DFT results

Compound	Case	Method	Remark	Result
aqueous-phase Si–H scission of Si(OH)3-H by the OH⁻ ion	extra explicit waters: 3, etchant: 1 M, mechanism: associative	ωB97M-V/SMD//B3LYP-D4	this method missed its lab check	ΔG_RC relative to isolated reactants (T = 25 °C) -8.5 kJ mol⁻¹; free energy of the Si–O bond-forming transition state TS1 relative to the isolated reactants at 25 °C 37.6 kJ mol⁻¹; free energy of intermediate 1 (adduct) at 25 °C with respect to the separated reactants 10.7 kJ mol⁻¹; ΔG_TS2 relative to the free reactants (Si-H breaking, T = 25 °C) 41.3 kJ mol⁻¹; ΔG of the second intermediate vs. separated reactants (bond broken, new group bound to the center, 25 °C) 4.7 kJ mol⁻¹; free energy of the H-transfer transition state TS3 relative to the isolated reactants at 25 °C 7.1 kJ mol⁻¹
polar o-HfO2 co-doped on the cation sublattice with Ba (3.12%) and Nb (6.25%)	σ = 0, single SQS configuration, Hf29Nb2BaO64	DFT-LDA	not checked against measurements	cell parameter a 5.198 Å; cell parameter b 4.997 Å; lattice constant c 5.017 Å
perovskite-type SrTiO3/CaZrO3 superlattice with (111) interfaces	1 and 1 cation planes in turn, stress-free, space group Pc, pseudocubic axes a ≤ b ≤ c	DFT-LDA	not checked against measurements	lattice parameter along the a axis 3.901 Å; unit-cell edge length b 3.918 Å; lattice parameter c 3.918 Å; unit-cell volume per formula unit (V/Z) 59.89 Å³; mean metal–anion–metal bridging angle between octahedra 153.9 degrees; max. cell-angle deviation from 90° 0.9 degrees
A-lanthanum oxide	W dopant on a La site	r²SCAN	-	tungsten Bader net charge at a total defect charge of +3 3.14 e; tungsten Bader net charge at a total defect charge of +2 2.77 e; tungsten Bader net charge at a total defect charge of 0 1.76 e; tungsten Bader net charge at a total defect charge of -1 1.38 e; tungsten Bader net charge at a total defect charge of -3 0.77 e